Compound & Symmetry & Method & Remark & V/N [Å³/atom] \\
\hline
RuIrSi4 & R-3m & revPBE & doubtful: it relaxed to a cell whose proportions differ from the given one's by over 8% & 15.6 \\
Zn4AlVO8 & P2/m & DFT (PBE) & - & 10.5 \\